Calculated properties

Within TM, Ni2Al in Pnma, No. 62 is found to have a density of states within about 0.4 eV of the Fermi level of 0.627 states/eV per atom.